First-principles data

Formula  Space group  Case  Method  Result
Ta2WVC4  Amm2  -  BEEF-vdW  DOS near EF (about ±0.2 eV) 0.732 states/eV per atom
NbCo4Al  F-43m  -1.5% uniaxial strain along [001]  DFT (LDA)  DOS near EF (about ±0.2 eV) 1.164 states/eV per atom; E_strained − E_unstrained 1.940 meV atom⁻¹; uniaxial stress (+ tensile, − compressive) -3.501 GPa
LaAuGa2Al4  P4/mmm  -  hybrid DFT (HSE06)  DOS near EF (about ±0.2 eV) 0.197 states/eV per atom; G_Hill 45.09 GPa; VRH-averaged elastic modulus E 115.7 GPa; c11 121.4 GPa; c12 73.33 GPa; c13 63.41 GPa
LuPt  Cmcm  -  AM05  DOS near EF (about ±0.2 eV) 0.624 states/eV per atom; ⟨vF⟩ 5.094 10⁵ m/s
SrSn2Bi  P4/mmm  -  DFT (r2SCAN)  DOS near EF (about ±0.2 eV) 0.560 states/eV per atom
WAu  Cmme  on the lattice of NbAu  mBEEF  DOS near EF (about ±0.2 eV) 0.661 states/eV per atom; ⟨vF⟩ 5.423 10⁵ m/s
HfTaW4  Cmmm  on the lattice of TiTaW4  LAK  DOS near EF (about ±0.2 eV) 0.607 states/eV per atom
TiPt6Pd  P4/mmm  -2% biaxial strain in the (001) plane  hybrid DFT (HSE06)  DOS near EF (about ±0.2 eV) 0.666 states/eV per atom; direction-averaged in-plane stress σip (positive for tension) -6.727 GPa